Computed values

KNaAu₄ (P6₃mc); DFT (r2SCAN); electronic density of states near the Fermi level (within about 0.4 eV): 0.230 states/eV per atom
TiSTe (P3m1); DFT (r2SCAN) (remark: doubtful); electronic density of states near the Fermi level (within about 0.2 eV): 0.319 states/eV per atom
Mn₄Al₁₁ (P-1), point defect Zn_Al (site 3 of 6), 1/22 substitution; RPBE; total magnetic moment per cell: 3.012 Bohr magnetons; largest single-site spin moment (m_max): 1.451 Bohr magnetons
L12 Fe₃Ga(111) slab, 6.3-Å-thick slab; DFT-PBE; total magnetic moment per atom: 1.87 μB per atom
SnPb₂SeTe₂(10-10) slab (P-3m1), 7.7-Å-thick slab; hybrid DFT (HSE06); conduction band minimum below the vacuum level: 4.09 eV
CuAu-I-type Ga₂AsSb, point defect Fᵢ[0], vs. pure elements, 32 atoms/cell; DFT-PBEsol (remark: doubtful); E_f: -1.94 eV
SnGe2Se3 (P3m1), (11-20) surface, 8.0 Å film; AM05; conduction band minimum below the vacuum level: 3.93 eV
iridium oxide (IrO₂), thin (100)-oriented layer, ca. 9 Å thick; DFT-PBE; work function φ: 6.27 eV
Hf₃Zr₂S₁₀ (C2/m); r2SCAN+D3(BJ) (remark: doubtful); effective mass of electrons: 0.68 mₑ
In₃NPAs(100) slab (Imm2), 4.0-Å-thick slab; DFT-PBE; calculated Eg: 0.46 eV
bismuth telluride (Bi₂Te₃) (R-3m), ultrathin sheet, 2 layers thick; r2SCAN+D3(BJ); ionisation energy: 5.10 eV [experiment: Bi2Te3 (R-3m): ionisation energy 5.3 eV (photoemission threshold)]
Bi₃SbS₂Te₄(010) slab (Cm), 4.2-Å-thick slab; DFT (LDA); calculated Eg: 1.09 eV